First-principles data

Compound; Space group; Theory; Density of states effective mass for electrons [m0]; Effective density of states at the conduction band edge at 300 K [per cm³]; Energy offset of the second conduction band from the first [eV]; Hole eff. mass [m0]; Hole density-of-states effective mass [m0]; Valence band effective density of states Nv at 300 K [per cm³]
orthorhombic RbNa2B6O10Br; Pnma; DFT (r2SCAN); 0.54; 9.8e+18; 0.60; 28; 18; 1.9e+21